Simulation summary

* TiNiGa in P-62m, #189: DFT-r2SCAN density of states within about 0.2 eV of the Fermi level 0.551 states/eV per atom
* (010) NbCoAs surface in Pnma, #62, thickness t = 5.6 Å: DFT-PBEsol density of states within about 0.2 eV of the Fermi level 1.003 states/eV per atom
* Hf$_{2}$TiTe$_{6}$ in R-3, #148: HSE06+D3(BJ) density of states within about 0.2 eV of the Fermi level 0.172 states/eV per atom
* BaCuSn in P4/nmm, (100) surface, 9.4 Å film: DFT-PBEsol (remark: doubtful) density of states within about 0.2 eV of the Fermi level 0.646 states/eV per atom
* NiCu8 in I4/mmm, (001) surface, 3.6 Å film: DFT-r2SCAN density of states within about 0.2 eV of the Fermi level 0.457 states/eV per atom
* Ta2W3 in P4/mmm, (101) surface, 12.5 Å film: DFT-r2SCAN density of states within about 0.2 eV of the Fermi level 0.737 states/eV per atom
* (100) LaPtGa$_{2}$Al surface in Imm2, #44, thickness t = 4.3 Å: BEEF-vdW density of states within about 0.2 eV of the Fermi level 0.928 states/eV per atom
* Cr$_{2}$Al in P-3m1, #164: MS-PBEl density of states within about 0.2 eV of the Fermi level 0.593 states/eV per atom, mean Fermi velocity 4.270 10⁵ m/s